Simulation summary

Formula & Space group & Case & Method & Remark & Strain-induced change in total energy [meV per atom] & Uniaxial normal stress (compression negative) [GPa] \\
\hline
Ba2SrTi3O9 & Amm2 & -1.5% uniaxial strain along [100] & rigid-ion Morse (force field) & doubtful & 1.320 & -2.280 \\